Task: estimate the r²SCAN+rVV10 result for PbHg4S5 (Imm2).
Answer: m_e* 0.60 m₀

Task: estimate the PBEsol result for ScBa₂AsS₃O₃ (Fmm2) (remark: doubtful).
Answer: m_e* 0.35 m₀

Task: estimate the mBJ result for Mg₃Se₂Te (Imm2).
Answer: m_e* 0.25 m₀

Task: estimate the r²SCAN+D4 result for Mg₂Si₂P₃As (C2).
Answer: m_e* 0.35 m₀

Task: estimate the WC result for Na3ClBr2 (P-3m1).
Answer: m_e* 0.34 m₀

Task: estimate the HSE06 result for Li2TlAsCl6 (R-3).
Answer: m_e* 0.74 m₀

Q: What does LDA give for Na₂Rb₂SeTe (P4mm)?
A: The m_e* is 0.21 m₀.

Task: estimate the PBEsol result for Zn₂CdBe₂Se₅ (R3m).
Answer: m_e* 0.13 m₀

Task: estimate the LDA result for GaSb₄As₅ (Cm).
Answer: m_e* 0.39 m₀

Task: estimate the r2SCAN result for Al₂Ga₂In₃As₇ (I4̄m2).
Answer: m_e* 0.06 m₀

Task: estimate the r2SCAN result for BiYO₄ (I4₁/amd).
Answer: m_e* 0.30 m₀

Q: What does TASK give for PtHgCl₆ (C2/m) (remark: doubtful)?
A: The m_e* is 2.54 m₀.

Q: What does HISS give for ordered In₀.₈Al₀.₂P (Imm2)?
A: The m_e* is 0.13 m₀.

Q: What does r2SCAN give for Ga₂In₅P₅As₂ (R3m)?
A: The m_e* is 0.07 m₀.

Task: estimate the HSE06 result for BiLi₄RbCsSb (Pmm2).
Answer: m_e* 0.20 m₀

Task: estimate the r²SCAN+D4 result for CsFr₂I₃Cl₆ (C2/m).
Answer: m_e* 0.92 m₀

Q: What does r2SCAN give for SnInTlHgBr₄ (Cm)?
A: The m_e* is 0.35 m₀.

Q: What does mBJ give for AlTl₂LiF₆ (Fm3̄m)?
A: The m_e* is 0.54 m₀.

Task: estimate the PBEsol result for BiYNa₂Te₄ (P2/m) (remark: doubtful).
Answer: m_e* 0.19 m₀

Q: What does TASK give for SnPbSSe (R3m) (remark: doubtful)?
A: The m_e* is 0.17 m₀.

Q: What does PBEsol give for BiPt₄Sc₄Sb₃ (P4̄3m)?
A: The m_e* is 0.12 m₀.

Q: What does SCAN give for ordered OsSi₀.₇₅Ge₀.₂₅ (R3)?
A: The m_e* is 1.54 m₀.

Task: estimate the r2SCAN result for ZnMg₃Hg₃Se₇ (R3).
Answer: m_e* 0.13 m₀

Task: estimate the r²SCAN+D3(BJ)-ATM result for BiScSe₂Cl₂ (Cm).
Answer: m_e* 0.76 m₀